First-principles data

When N2(ads) → 2 N(ads) on Rh(111) covered with 7.9 NH nm⁻² (1.01 nm² cell) is calculated with RPBE//rev-vdW-DF2 (remark: not checked against measurements), the ΔE_rxn (species adsorbed separately) is 2.19 eV.
We ran scalar-relativistic LDA on an isolated Li⁰–Ar⁰ atom pair (lowest electronic state found, relative to the separate atoms) (remark: not checked against measurements) and found that its pair potential V(r) at r = 0.6 Å is 109.3 eV, its pair potential V(r) at r = 0.7 Å is 72.63 eV, its pair potential V(r) at r = 0.8 Å is 50.89 eV, its pair potential V(r) at r = 0.9 Å is 35.85 eV, its pair potential V(r) at r = 1 Å is 24.81 eV and its pair potential V(r) at r = 1.1 Å is 16.83 eV.